First-principles data

bare Pt(111), ordered monolayer of the alcohol C4H10O (R-OH → RO* + ½ H2, R = butyl) by optB88-vdW on rev-vdW-DF2 geometries (remark: not checked against measurements; a small difference, which magnifies errors) → incremental reaction energy per added molecule (3.75 → 4.28 nm⁻², negative if exothermic) 0.3 eV, incremental reaction energy per added molecule (4.28 → 5.00 nm⁻², negative if exothermic) -0.1 eV
unpassivated (110) face of rutile-structured TiO2, ordered monolayer of the thiol C7H8S (R-SH → RS* + H*, R = benzyl, H* on a surface anion) by optB88-vdW on rev-vdW-DF2 geometries (remark: not checked against measurements; sensitive to the slab's thickness; a small difference, which magnifies errors; at one density or more, not every molecule is bonded to the surface; at one density or more, protons moved, so the layer isn't quite the equation's product) → incremental reaction energy per added molecule (3.49 → 5.23 nm⁻², negative if exothermic) -0.5 eV